DFT results

Q: What does OFR2 give for YTaO4 (Cmc21) (remark: doubtful)?
A: The mean electron effective mass is 1.71 electron masses.

Task: estimate the rSCAN result for AlBN2 (#115) (+1% biaxial strain in the (001) plane).
Answer: volume 8.1 Å³ per atom

Task: estimate the hybrid DFT (HSE06) result for ordered Ga1.5Al0.5PN (#6).
Answer: energy of mixing from Ga3AlP4 and Ga3AlN4 in the Pm structure 184.9 meV/atom

Task: estimate the DFT (PBEsol) result for ordered Cd0.75Hg0.25S0.75Se0.25 (#38).
Answer: elastic Debye temperature 193.1 K